First-principles data

compound	space group	case	functional	remark	result
Sb3As	R-3m, no. 166	-1.5% biaxial strain parallel to (0001)	LDA	doubtful	total energy per atom referenced to zero strain 4.239 meV/atom
Ti3W3Ir2	Pmm2, no. 25	-1.2% biaxial strain parallel to (001)	MACE-MPA-0 (machine-learned potential)	-	total energy per atom referenced to zero strain 6.804 meV/atom; mean in-plane stress (negative in compression) -6.129 GPa
cubic LaAlO3	-	-1.5% [110] uniaxial strain	PBE	-	total energy per atom referenced to zero strain 2.732 meV/atom; uniaxial tensile stress (negative in compression) -5.125 GPa
GaAlAsBi	R3m	+0.5% biaxial strain in the (11-20) plane	PET-OMAD-S (machine-learned potential)	-	total energy per atom referenced to zero strain 0.427 meV/atom; mean in-plane stress (negative in compression) 0.476 GPa